Calculated properties

Formula & Symmetry & Method & Result \\
\hline
Ta-Ru-Rh-Al compound TaRuRhAl & F-43m, #216 & r2SCAN & site moments (Ta) 0.05 μB; site moments (Ru) 0.30 μB; site moments (Rh) 0.36 μB \\
Ba2ZnNbO6 (barium zinc niobium oxide) & Fm-3m, #225 & r2SCAN & site moments (Zn) 0.09 μB; site moments (O) 0.16 μB \\
Rb2NaCu2Br6 (rubidium sodium copper bromide) & C2/m, #12 & r²SCAN+rVV10 & site moments (Cu) 0.29 μB \\
Y-Sc compound Y3Sc & P-6m2, #187 & r2SCAN & site moments (Sc) 0.50 μB \\
BaCoAm2S5 & I4/mcm & r2SCAN & site moments (Co) -2.30 μB; site moments (Am) 5.91 μB \\
KNaAmF6 (potassium sodium americium fluoride) & P-1, #2 & r2SCAN & site moments (Am) 4.55 μB \\
TlCrPuO6 (thallium chromium plutonium oxide) & P-31c, #163 & r²SCAN+U & site moments (Cr) 2.26 μB; site moments (Pu) 2.41 μB; site moments (O) -0.10 μB \\
Hf-Fe-Ni compound Hf2FeNi & P4/mmm, #123 & r2SCAN & site moments (Hf) -0.18 μB; site moments (Fe) 1.52 μB; site moments (Ni) 0.22 μB \\
C12H8Br2CoN4 & Pnnm, #58 & r²SCAN+rVV10 & site moments (Co) 2.51 μB; site moments (Br) 0.10 μB \\
V-Pt-Al compound VPt9Al2 & P4/mmm, #123 & r2SCAN & site moments (V) 1.32 μB \\
Ni(UO2)2(AsO4)2·12H2O & P-1, #2 & r²SCAN+U+rVV10 & site moments (Ni) 1.74 μB \\
CaPb2RuO6 (calcium lead ruthenium oxide) & R-3, #148 & r2SCAN & site moments (Ru) 1.20 μB; site moments (O) 0.05 μB \\
Hf4FeP (hafnium iron phosphide) & P4/mcc, #124 & r2SCAN & site moments (Hf) -0.14 μB; site moments (Fe) 1.98 μB \\
MoFe2Ge3 (molybdenum iron germanide) & Pmc2_1, #26 & r2SCAN & site moments (Mo) -0.09 μB \\
SrAlPuO6 (strontium aluminum plutonium oxide) & P-31c, #163 & r2SCAN & site moments (Pu) 1.17 μB; site moments (O) -0.06 μB \\
HfMn3Rh4 & Im-3m & r2SCAN & site moments (Hf) -0.18 μB; site moments (Mn) 3.94 μB; site moments (Rh) 0.53 μB \\